{"compound": "(101) surface of α-cristobalite SiO2 with 4.9 Q³ silanols/nm²", "system": "band of the O-H stretch of hydrogen-bonded OH bonded to Si (the lower in wavenumber of 2 such; one mode per cell) at the reacting site after the step Hf-O-H* + AlMe3 → Hf-O-AlMe2* + CH4 (earlier: HfCl4 binds at O-H and loses Cl as HCl, then H2O replaces the grafted group's Cl with OH, releasing HCl (three times)), cell area 1.6 nm²", "method": "DFT-PBEsol", "remark": "not checked against measurements; the product may have lower forms", "infrared intensity per cell for polarization perpendicular to the surface [km/mol]": 580}
{"compound": "Si0.5Ge0.5(100)-(2×1):H (one H bonded to each dimer atom)", "system": "band of the wag of CH2 bonded to C and N (3 modes per cell) at the reacting site after the step Si-H* + Hf(NEtMe)4 → Si-Hf(NEtMe)3* + HNEtMe, cell area 1.2 nm²", "method": "DFT-PBEsol", "remark": "not checked against measurements; one random arrangement of the alloy; the product may have lower forms", "infrared intensity per cell for polarization perpendicular to the surface [km/mol]": 7.4}
{"compound": "clean Si(001)-2×1", "system": "band of the umbrella of CH3 bonded to Si (one mode per cell) at the reacting site after the step SiH3CH3(g) → SiH2CH3* + H* (at neighbouring atoms of two dimers in one row (bare Ge and bare Ge)), 2.4 nm² cell", "method": "DFT-PBEsol", "remark": "not checked against measurements; the product may have lower forms", "infrared intensity per cell for polarization perpendicular to the surface [km/mol]": 1.7}
{"compound": "adsorbate-free Rh(111)", "system": "band of the scissor of NH2 bonded to two Rh (2 modes per cell) at the reacting site after the step N2H4 → NH2* + NH2* (N2H4 dissociates at its N-N bond), cell area 1.0 nm²", "method": "rev-vdW-DF2", "remark": "not checked against measurements; the product may have lower forms", "infrared intensity per cell for polarization perpendicular to the surface [km/mol]": 50}
{"compound": "β-Si3N4(0001) with surface densities of 6.0 nm⁻² for NH2 and 6.0 nm⁻² for NH", "system": "band of the symmetric N-H stretch of weakly hydrogen-bonded NH2 bonded to Si (2 modes per cell) at the reacting site after the step N-H* + HfBr4 → N-HfBr3* + HBr, cell area 1.5 nm²", "method": "rev-vdW-DF2", "remark": "not checked against measurements; the product may have lower forms", "infrared intensity per cell for polarization perpendicular to the surface [km/mol]": 28}
{"compound": "Ru(0001) covered by a quarter monolayer of hcp-hollow O in a (2×2) structure", "system": "band of the in-plane vibration of H bonded to three Ru (the higher in wavenumber of 2 such; one mode per cell) at the reacting site after the step RuCp2 → C10H9Ru* + H* (RuCp2 dissociates at a C-H bond of a ring), cell area 1.0 nm²", "method": "r²SCAN+rVV10", "remark": "not checked against measurements; the product may have lower forms", "infrared intensity per cell for polarization perpendicular to the surface [km/mol]": 0.1}
{"compound": "bare W(110)", "system": "band of the C-H stretch of CH bonded to two C and W (the 2nd highest in wavenumber of 3 such; one mode per cell) at the reacting site after the step aniline → NHPh* + H* (aniline dissociates at a bond to H), 1.1 nm² cell", "method": "DFT-PBEsol", "remark": "not checked against measurements; the product may have lower forms", "infrared intensity per cell for polarization perpendicular to the surface [km/mol]": 1.0}
{"compound": "GaN(10-10), with one NH2 on each top Ga and one H on each top N", "system": "band of the symmetric Si-C stretch of CH3 bonded to Si (one mode per cell) at the reacting site after the step N-H* + SiMe3(NMe2) → N-SiMe3* + HNMe2, 1.0 nm² cell", "method": "r²SCAN+rVV10", "remark": "not checked against measurements; the product may have lower forms", "infrared intensity per cell for polarization perpendicular to the surface [km/mol]": 0.1}
{"compound": "hydroxylated monoclinic HfO2(-111) with terminal and bridging OH densities of 2.3 and 2.3 nm⁻² respectively", "system": "band of the antisymmetric Si-C stretch of CH3 bonded to Si (mixed with the rock of CH3 bonded to Si; 2 modes per cell) at the reacting site after the step O-H* + SiMe3Cl → O-SiMe3* + HCl, cell area 1.3 nm²", "method": "DFT-PBEsol", "remark": "not checked against measurements; the product may have lower forms", "infrared intensity per cell for polarization perpendicular to the surface [km/mol]": 0.0}
{"compound": "clean (0001) face of α-phase Al2O3", "system": "band of the rock of CH3 bonded to Si (the lower in wavenumber of 2 such; one mode per cell) at the reacting site after the step SiMe2(NMe2)2 → SiMe2(NMe2)* + NMe2*, cell area 1.4 nm²", "method": "DFT-PBEsol", "remark": "not checked against measurements; other bonds also changed, which the equation doesn't show; the product may have lower forms", "infrared intensity per cell for polarization perpendicular to the surface [km/mol]": 0.4}
{"compound": "Ge(100)-(2×1), with one SH and one H on each dimer, and every SH on the same side of the row", "system": "band of the symmetric Si-C stretch of CH3 bonded to Si (one mode per cell) at the reacting site after the step S-H* + SiMe3(NMe2) → S-SiMe3* + HNMe2, 1.3 nm² cell", "method": "r²SCAN+rVV10", "remark": "not checked against measurements; the product may have lower forms", "infrared intensity per cell for polarization perpendicular to the surface [km/mol]": 8.9}
{"compound": "a-InGaZnO4 surface at a coverage of 6.9 OH/nm²", "system": "band of the twist of CH2 bonded to C and N (mixed with the wag of CH2 bonded to C and N; the higher in wavenumber of 2 such; one mode per cell) at the reacting site before the step O-SiH2(NEt2)* + H2O → O-SiH2(OH)* + HNEt2 (earlier: SiH2(NEt2)2 binds at O-H and loses NEt2 as HNEt2), cell area 1.2 nm²", "method": "r²SCAN+rVV10", "remark": "not checked against measurements; one small patch, and a learned potential made the glass", "infrared intensity per cell for polarization perpendicular to the surface [km/mol]": 0.1}
{"compound": "(10-10) face of AlN whose topmost Al atoms each carry one NH2 and whose topmost N atoms each carry one H", "system": "band of the wag of NH2 bonded to Al (the lower in wavenumber of 2 such; one mode per cell) at the reacting site after the step N-H* + HfCl4 → N-HfCl3* + HCl, cell area 0.9 nm²", "method": "rev-vdW-DF2", "remark": "not checked against measurements; the product may have lower forms; less sure, as it couples to atoms that were held", "infrared intensity per cell for polarization perpendicular to the surface [km/mol]": 0.2}
{"compound": "bare Mo(110)", "system": "band of the bend of OH bonded to three Mo (the higher in wavenumber of 2 such; one mode per cell) at the reacting site before the step OH* → O* + H* (earlier: OH is adsorbed alone), 1.1 nm² cell", "method": "rev-vdW-DF2", "remark": "not checked against measurements", "infrared intensity per cell for polarization perpendicular to the surface [km/mol]": 0.0}
{"compound": "(110) face of GaAs whose topmost Ga atoms each carry one OH and whose topmost As atoms each carry one H", "system": "band of the O-H stretch of weakly hydrogen-bonded OH bonded to Ga (one mode per cell) at the reacting site after the step O-H* + MoO2Cl2 → O-MoO2Cl* + HCl, cell area 1.4 nm²", "method": "r²SCAN+rVV10", "remark": "not checked against measurements; the product may have lower forms", "infrared intensity per cell for polarization perpendicular to the surface [km/mol]": 4.3}
{"compound": "hydroxylated MgO(111), with 13.1 bridging OH per nm²", "system": "band of the O-H stretch of hydrogen-bonded OH bonded to three Mg (the higher in wavenumber of 2 such; one mode per cell) at the reacting site after the step O-H* + Hf(NMe2)4 → O-Hf(NMe2)3* + HNMe2, 0.9 nm² cell", "method": "DFT-PBEsol", "remark": "not checked against measurements; the product may have lower forms", "infrared intensity per cell for polarization perpendicular to the surface [km/mol]": 110}
{"compound": "hydroxylated hexagonal La2O3(0001) surface with 10.0 OH/nm²", "system": "band of the O-H stretch of weakly hydrogen-bonded OH bonded to three La (2 modes per cell) at the reacting site after the step O-H* + MoO2Cl2 → O-MoO2Cl* + HCl, cell area 1.2 nm²", "method": "DFT-PBEsol", "remark": "not checked against measurements; one of several forms of this termination; the product may have lower forms", "infrared intensity per cell for polarization perpendicular to the surface [km/mol]": 42}
{"compound": "adsorbate-free Ir(111)", "system": "band of the bend of CH bonded to two C and Ir (the 5th highest in wavenumber of 5 such; 3 modes per cell) at the reacting site after the step RuCp2 → Ru(C5H5)* + C5H5*, cell area 1.0 nm²", "method": "DFT-PBEsol", "remark": "not checked against measurements; the product may have lower forms", "infrared intensity per cell for polarization perpendicular to the surface [km/mol]": 2.2}